Sr2Au (Pnnm, #58) / WC / density of states within about 0.2 eV of the Fermi energy 0.588 states/eV per atom
corundum vanadium sesquioxide (R-3c, #167), -2% biaxial strain in the (10-10) plane / optB88-vdW+U / density of states within about 0.2 eV of the Fermi energy 0.180 states/eV per atom / spin polarisation in the vicinity of the Fermi level 100 % / maximum site-projected spin moment 1.924 Bohr magnetons; vs experimental value: unstrained V2O3 (R-3c): ordered moment 1.2 μB (for V)